Computed values

LiYF4 [I41/a], temperature: 300, grain: 20, mass of: Li, mass: 1.0; Boltzmann equation in r2SCAN, with Li's mass set to 1; direction-averaged κ_L (20 nm grains, 300 K, r²SCAN phonon BTE, one element's mass changed) 2.68 W m-1 K-1
cubic Tm3Sc2Al3O12 (thulium scandium aluminum oxide) [#230], temperature: 300, grain: 20, mass of: Tm, mass: 87.6; Boltzmann equation in r2SCAN, with Tm's mass set to 87.6; direction-averaged κ_L (20 nm grains, 300 K, r²SCAN phonon BTE, one element's mass changed) 2.35 W m-1 K-1
tetragonal ZnIn2GeAs4 [#121], temperature: 300, grain: 20, mass of: Zn, mass: 30.0; Boltzmann equation in r2SCAN+rVV10, with Zn's mass set to 30; direction-averaged κ_L (20 nm grains, 300 K, r²SCAN phonon BTE, one element's mass changed) 2.91 W m-1 K-1
triclinic Ga2SiO5 [#2], temperature: 300, grain: 20, mass of: Ga, mass: 27.0; Boltzmann equation in r2SCAN, with Ga's mass set to 27; direction-averaged κ_L (20 nm grains, 300 K, r²SCAN phonon BTE, one element's mass changed) 4.34 W m-1 K-1
AgMgInS3 [Cm], temperature: 300, grain: 20, mass of: S, mass: 79.0; Boltzmann equation in r2SCAN+rVV10, with S's mass set to 79; direction-averaged κ_L (20 nm grains, 300 K, r²SCAN phonon BTE, one element's mass changed) 0.74 W m-1 K-1
trigonal InAl2F9 (indium aluminum fluoride) [#165], temperature: 300, grain: 20, mass of: In, mass: 27.0; Boltzmann equation in r2SCAN, with In's mass set to 27; direction-averaged κ_L (20 nm grains, 300 K, r²SCAN phonon BTE, one element's mass changed) 3.88 W m-1 K-1
orthorhombic MgB4 (magnesium boride) [#62], temperature: 300, grain: 20, mass of: Mg, mass: 1.0; Boltzmann equation in r2SCAN, with Mg's mass set to 1; direction-averaged κ_L (20 nm grains, 300 K, r²SCAN phonon BTE, one element's mass changed) 12.46 W m-1 K-1
triclinic Al2Ge4O10(O2) [#2], temperature: 300, grain: 20, mass of: Al, mass: 69.7; Boltzmann equation in r2SCAN+rVV10, with Al's mass set to 69.7; direction-averaged κ_L (20 nm grains, 300 K, r²SCAN phonon BTE, one element's mass changed) 4.60 W m-1 K-1
cubic MgS (magnesium sulfide) [#216], temperature: 300, grain: 20, mass of: Mg, mass: 65.4; Boltzmann equation in r2SCAN, with Mg's mass set to 65.4; direction-averaged κ_L (20 nm grains, 300 K, r²SCAN phonon BTE, one element's mass changed) 5.60 W m-1 K-1
spinel ZnRh2O4, temperature: 300, grain: 20, mass of: Rh, mass: 45.0; Boltzmann equation in r2SCAN, with Rh's mass set to 45; direction-averaged κ_L (20 nm grains, 300 K, r²SCAN phonon BTE, one element's mass changed) 7.63 W m-1 K-1
monoclinic Sr3Ga2Ge4O14 [#5], temperature: 300, grain: 20, mass of: Sr, mass: 40.1; Boltzmann equation in r2SCAN, with Sr's mass set to 40.1; direction-averaged κ_L (20 nm grains, 300 K, r²SCAN phonon BTE, one element's mass changed) 1.46 W m-1 K-1
defect chalcopyrite ZnAl2Se4, temperature: 300, grain: 20, mass of: Zn, mass: 112.4; Boltzmann equation in r2SCAN, with Zn's mass set to 112.4; direction-averaged κ_L (20 nm grains, 300 K, r²SCAN phonon BTE, one element's mass changed) 1.61 W m-1 K-1
orthorhombic Ag2O3 (silver oxide) [#43], temperature: 300, grain: 20, mass of: O, mass: 108.0; Boltzmann equation in r2SCAN, with O's mass set to 108; direction-averaged κ_L (20 nm grains, 300 K, r²SCAN phonon BTE, one element's mass changed) 2.46 W m-1 K-1
monoclinic ordered Sc0.25Al0.75N [#8], temperature: 300, grain: 20, mass of: Al, mass: 69.7; Boltzmann equation in r2SCAN, with Al's mass set to 69.7; direction-averaged κ_L (20 nm grains, 300 K, r²SCAN phonon BTE, one element's mass changed) 13.25 W m-1 K-1
Ca2NCl [R-3m], temperature: 300, grain: 20, mass of: Cl, mass: 111.2; Boltzmann equation in r2SCAN, with Cl's mass set to 111.2; direction-averaged κ_L (20 nm grains, 300 K, r²SCAN phonon BTE, one element's mass changed) 2.80 W m-1 K-1
spinel ZnGa2O4, temperature: 300, grain: 20, mass of: Ga, mass: 27.0; Boltzmann equation in r2SCAN, with Ga's mass set to 27; direction-averaged κ_L (20 nm grains, 300 K, r²SCAN phonon BTE, one element's mass changed) 7.47 W m-1 K-1